According to PET-MAD-S 1.6 (machine-learned potential), lithium indium disulfide [P3m1] has a lowest optical phonon at the zone centre (negative if imaginary) of 62.30 cm⁻¹.
According to LDA, a sheet of CrNbSe4 has a net moment of 0.39 μB/atom.